DFT results

PBEsol run on CaMgSc4O8 [R3m], Ba substituting for Ca, 1 in 4 finished: substitution energy = 3.07 eV
MACE-MPA-0 (machine-learned potential) run on SnTe2 [No. 186], I_Te (site 1 of 2), 1 in every 16 substituted (remark: doubtful: it includes the strain energy of another functional's geometry) finished: substitution energy = -0.66 eV
LAK run on YK2SbSe4 [No. 10], I_Se (next to 1 Sb and 2 Y), 1 in every 16 substituted (remark: doubtful: it includes the strain energy of another functional's geometry) finished: substitution energy = 1.01 eV
PET-MAD-S 1.6 (machine-learned potential) run on WMoTe4 [P-6m2], I substituting for Te (next to 3 Mo), 1 in 16 (remark: doubtful: it includes the strain energy of another functional's geometry) finished: substitution energy = 0.79 eV
PET-OMAD-S+D3(BJ) (machine-learned potential) run on Si2GeSn [No. 40], C_Ge, 1 in every 8 substituted finished: substitution energy = 1.57 eV
r²SCAN+D3(BJ)-ATM run on Mo2SSeTe2, Bi_Se in a sheet, 1 in every 6 substituted (remark: doubtful: it includes the strain energy of another functional's geometry) finished: substitution energy = 2.26 eV
r²SCAN+SOC run on Ba2PdAu3Zn4 [P-4m2], Hg substituting for Au (4-fold site), 1 in 12 (remark: doubtful: it includes the strain energy of another functional's geometry) finished: substitution energy = 0.54 eV
PBEsol run on Cu2Y2Te [No. 187], Ni_Cu (site 2 of 2), 1 in every 12 substituted finished: substitution energy = -0.31 eV
r2SCAN run on SrSiO3 [P-1], Ba substituting for Sr (site 3 of 3), 1 in 6 finished: substitution energy = -0.02 eV
rVV10 run on PtTa2S6 [C2/m], As substituting for S (site 1 of 3), 1 in 18 finished: substitution energy = 1.66 eV
PBEsol run on cubic AlSb, Bi substituting for Al, 1 in 27 (remark: doubtful) finished: substitution energy = 1.38 eV
PBEsol run on chalcopyrite ZnGeP2 [No. 122], Be_Ge, 1 in every 10 substituted finished: substitution energy = 0.96 eV
GAM run on Sn4IrPd3La2 [No. 21], Zn_Pd (4-fold site), 1 in every 9 substituted (remark: doubtful: it includes the strain energy of another functional's geometry) finished: substitution energy = 1.01 eV
r2SCAN run on NiAl2O4 [I41/amd], Be substituting for Al, 1 in 8 finished: substitution energy = 2.47 eV
PBEsol run on Sm3AlC [Pm-3m], Sn substituting for Al, 1 in 8 finished: substitution energy = -1.69 eV
PBEsol run on SnGeSi2O8 [No. 10], Sb_Sn, 1 in every 4 substituted finished: substitution energy = 2.48 eV
PBEsol run on NbZrSi2As2 [No. 99], W_Zr, 1 in every 4 substituted finished: substitution energy = 1.79 eV
r2SCAN run on CoTeS, B_S in a sheet, 1 in every 12 substituted finished: substitution energy = 2.47 eV
r2SCAN run on ZnKAs [No. 187], Si_As, 1 in every 12 substituted (remark: doubtful) finished: substitution energy = 2.08 eV
PBEsol run on ScOCl, I substituting for Cl in a sheet, 1 in 8 finished: substitution energy = 1.02 eV
r²SCAN+SOC run on Pd4LaCa3 [No. 123], Y_La, 1 in every 4 substituted (remark: doubtful: it includes the strain energy of another functional's geometry) finished: substitution energy = -0.26 eV
r²SCAN+D3(BJ) run on AlB2P3 [P63mc], Ga substituting for B (site 2 of 2), 1 in 16 finished: substitution energy = 0.30 eV
GAM run on AuSb [R-3m], Sn substituting for Sb, 1 in 14 (remark: doubtful: it includes the strain energy of another functional's geometry) finished: substitution energy = -0.23 eV
r2SCAN run on hexagonal-diamond Ge [P63/mmc], Pb substituting for Ge, 1 in 48 finished: substitution energy = 0.88 eV
SevenNet-0 (machine-learned potential) run on SrYZn2Ga2 [C2/m], Ta substituting for Sr, 1 in 4 finished: substitution energy = 2.51 eV
vdW-DF2 run on Hf2CN [No. 25], S_N (site 3 of 4), 1 in every 8 substituted (remark: doubtful: it includes the strain energy of another functional's geometry) finished: substitution energy = 2.32 eV
HSE06 run on delafossite InAgO2 [No. 166], Cr_In, 1 in every 7 substituted (remark: doubtful: it includes the strain energy of another functional's geometry) finished: substitution energy = -1.60 eV
PBEsol run on LaZnIn [P63mc], Ge substituting for In, 1 in 8 finished: substitution energy = -0.36 eV
r²SCAN+D3(BJ) run on Al3In5As2Sb6 [No. 6], Se_Sb (site 1 of 6), 1 in every 12 substituted (remark: doubtful: it includes the strain energy of another functional's geometry) finished: substitution energy = -0.23 eV
HSE06 run on GeS2 [No. 122], Re_Ge, 1 in every 10 substituted (remark: doubtful: it includes the strain energy of another functional's geometry) finished: substitution energy = 1.58 eV
GAM run on Pd2ZnIn [P4/mmm], Cd substituting for In, 1 in 8 (remark: doubtful: it includes the strain energy of another functional's geometry) finished: substitution energy = 0.23 eV
r²SCAN+D3(BJ)-ATM run on V2InYO8 [No. 119], Ta_V (site 2 of 2), 1 in every 6 substituted finished: substitution energy = -0.59 eV